Calculations on a Zn atom (neighbours O at 1.91 and 1.94 Å; H at 1.67 and 1.70 Å; nearest metal Zn at 2.79 Å; 1.67 Å from the defect) at an O vacancy holding two H (charge +1; as two H on metals; the missing O was bonded to 4 Zn; nearest metals Zn at 1.7 Å, Zn at 2.0 Å, Zn at 2.5 Å, Zn at 3.2 Å and Zn at 3.5 Å) in amorphous In-Zn mixed oxide with a molar In-to-Zn ratio of 1:3 with r2SCAN meta-GGA (remark: a learned potential made the glass; the structure isn't a minimum in HSE06; the isotropic part lacks core polarization; this form is never the stable one in HSE06) yield an isotropic ⁶⁷Zn hyperfine coupling of -5.9 MHz, a principal ⁶⁷Zn hyperfine value (smallest in size) of 10.7 MHz, a principal ⁶⁷Zn hyperfine value (middle in size) of -13.0 MHz and a principal ⁶⁷Zn hyperfine value (largest in size) of -15.5 MHz. Calculations on a Zn atom (neighbours O at 1.91, 2.00, 2.06 and 2.09 Å; nearest metal Zn at 2.66 Å; 4.35 Å from the defect) at an O vacancy (charge +1; the missing O was bonded to 2 Ga and 2 Zn; nearest metals Ga at 1.7 Å, Zn at 2.0 Å, Ga at 2.5 Å, Zn at 2.7 Å and Zn at 2.9 Å) in amorphous Ga-Zn mixed oxide with a molar Ga-to-Zn ratio of 1:1 with LAK on r2SCAN geometries (remark: not checked against measurements; a learned potential made the glass; the isotropic part lacks core polarization; this form is never the stable one in HSE06) yield an isotropic ⁶⁷Zn hyperfine coupling of 8.8 MHz, a principal ⁶⁷Zn hyperfine value (smallest in size) of 8.5 MHz, a principal ⁶⁷Zn hyperfine value (middle in size) of 8.5 MHz and a principal ⁶⁷Zn hyperfine value (largest in size) of 9.4 MHz.